Q: What does r2SCAN give for Ba5IrPtIn (Ima2, no. 46)?
A: The mass density is 6.70 g/cm3, the energy relative to competing phases is 14 meV/atom, the atomization energy per atom is 3.68 eV/atom and the Fermi-level density of states is 0.29 per eV per atom.

Task: estimate the r2SCAN+rVV10 result for ZnNb5S12 (P2/c, no. 13).
Answer: calculated VBM–CBM gap 0.1 eV

Task: estimate the r2SCAN+rVV10 result for Rh3Bi4 (C2/m, no. 12).
Answer: E_f -0.2 eV/atom

Task: estimate the r2SCAN result for Dy10TiSi9O34 (Cm, no. 8).
Answer: hole self-trapping energy 1.47 eV and self-trapped hole level depth 3.15 eV

Q: What does r2SCAN give for TaNb4Pb (Pmmn, no. 59)?
A: The magnetic moment per atom is 0.0 μB/atom.

Task: estimate the r2SCAN result for ordered Hf0.375Zr0.625N (R-3m, no. 166).
Answer: E_f -1.9 eV/atom

Q: What does r2SCAN+rVV10 give for the (101) face of NiTe3 (Pnnm, no. 58) (without spin polarization)?
A: The surface energy is 0.5 J/m^2.

Q: What does r2SCAN give for a neutral vacancy on the Ti sublattice (V(Ti)) in Zr3Ti6SbO20 (P1, no. 1) (under titanium-rich conditions)?
A: The formation energy E_f is 7.5 eV.